r2SCAN gives Sb_{Hf} (next to 6 Se) in a sheet of Hf3 S4 Se6 Zr2 (1 of 6 replaced) (remark: doubtful) a work function of 6.0 eV.
HSE06 gives Sr2TiSnO6 (space group Fm-3m) a density of 5.772 g/cm³, a mean distance to the nearest neighbour of 2.127 Å, a lattice constant a of 7.957 Å, a mean distance from Ti to its 6 nearest neighbours of 1.943 Å and a mean distance from Sn to its 6 nearest neighbours of 2.035 Å.
SevenNet-l3i5 (machine-learned potential) gives RbCuF3 (space group I4/mcm) a volume of 15 Å³ per atom.
HISS+SOC predicts that the (010) facet of lead cadmium sulfide (Pb5CdS6) (space group C2/m) (film 12.3 angstroms in thickness) has a calculated band gap of 1.7 eV.
PBEsol gives Al_{Ge} (site 1 of 2) in Ge3 N8 Si3 (space group P3) (1 of 6 replaced) (remark: doubtful) a net spin moment of the cell of 0.499 μB and a largest spin moment on one atom of 0.145 μB.
r2SCAN gives a slab model of the (110) surface of Mg-Nb-Co compound MgNbCo2 (ca. 9 Å thick, outermost cobalt exchanged for nickel) a net magnetic moment of 0.2 μB per atom.
r2SCAN predicts that the Ta-Cr-Mn compound Ta2Cr3Mn (space group Cmmm) has a density of 11.79 g/cm³, a mean distance to the nearest neighbour of 2.523 Å, a lattice constant a of 4.253 Å, a lattice constant b of 12.62 Å, a lattice constant c of 3.007 Å and a mean distance from Cr to its 8 nearest neighbours of 2.596 Å.
PBEsol gives the (100) facet of Pt-Cu-Al compound PtCuAl4 (space group C2/m) (film 13.4 angstroms in thickness) a surface energy of 1.4 J/m².
HSE06 predicts that neutral V_{Hf} in hafnium tantalum molybdenum carbide (HfTa2MoC4) (space group I-4m2) (simulation box of 32 atoms) has a density of states within about 0.4 eV of the Fermi level of 0.189 states/eV per atom.
PBEsol gives Fe substituting for Ga in Ni2GaO4 (space group I41/amd) (1 in 4) a substitution energy of 2.0 eV.
r2SCAN gives the (001) surface of Hf2TaGe6 (space group C222) (20.7 Å film) a calculated band gap of 0.0 eV.
PBEsol predicts that the (311) facet of L12 ScRh3 (film 4.7 angstroms in thickness) has a surface energy of 2.5 J/m².
BEEF-vdW predicts that the (101) facet of Zr-Nb-Pd compound Zr2Nb2Pd (space group I4/mmm) (film 6.5 angstroms in thickness) (remark: doubtful: it includes the strain energy of another functional's geometry) has a surface energy of 2.2 J/m².
r2SCAN predicts that the V-Cr compound VCr (space group Fd-3m) has a lattice constant a of 5.791 Å, a density of 7.042 g/cm³, a mean distance to the nearest neighbour of 2.508 Å and a shortest distance between two atoms of 2.508 Å.
r2SCAN gives Mn6CoPt (space group P4/mmm) a density of states within about 0.4 eV of the Fermi level of 1.265 states/eV per atom, a spin polarisation near the Fermi level of 19.33 % and a largest spin moment on one atom of 3.021 μB.
r2SCAN predicts that Cd_{In} (site 1 of 2) in thorium indium lead telluride (ThIn2PbTe4) (space group P2/m) (1 of 8 replaced) has a lattice constant a of 7.949 Å, a lattice constant b of 4.558 Å, a lattice constant c of 8.316 Å, a mean distance from the doped site to its 6 nearest neighbours of 3.410 Å and a change in volume per atom of -1.333 %.
HSE06 gives O_{C} (next to 4 Hf and 2 Zr) in hafnium zirconium carbide (HfZr2C3) (space group I4/mmm) (1 of 15 replaced) (remark: doubtful: it includes the strain energy of another functional's geometry) a substitution energy of -4.4 eV.
PBEsol gives neutral Fe_{Co} (site 2 of 2) in Fe-Co compound Fe5Co3 (space group P4/mmm) (simulation box of 32 atoms) a density of states within about 0.4 eV of the Fermi level of 0.684 states/eV per atom, a spin polarisation near the Fermi level of -23.01 %, a net spin moment of the cell of 73.02 μB and a largest spin moment on one atom of 2.704 μB.
HSE06 predicts that the (110) surface of Ca4ZnAl (space group P4/mmm) (5.2 Å film) has a work function of 2.8 eV.
r2SCAN gives a neutral O vacancy in calcite-type TiBO3 (space group R-3c) (40-atom cell, from the pure elements) (remark: doubtful: the cells may be in different spin or electronic states, so their differences needn't come from the stated change) a formation energy of 5.8 eV.
HSE06 gives the (11-20) surface of VMo2C2 (space group R-3m) (10.3 Å film) a density of states within about 0.2 eV of the Fermi level of 0.506 states/eV per atom.
vdW-DF3-opt1 predicts that the (110) facet of La-Y-Al compound LaYAl2 (space group P4/mmm) (film 15.5 angstroms in thickness) (remark: doubtful: it includes the strain energy of another functional's geometry) has a surface energy of 1.2 J/m².
evGW0@PBEsol predicts that Ge1 Se2 (space group I-42d) has a calculated widest gap near the Fermi level of 2.624 eV and a calculated gap between filled and empty levels of 2.624 eV. When Ge1 Se2 (amorphous) is measured, the optical gap is 2.2 eV (optical absorption).
PET-OMat-S (machine-learned potential) predicts that Sb_{Mo} in C1 Mo1 N1 Nb1 (space group P-6m2) (1 of 8 replaced) has a substitution energy of 4.9 eV.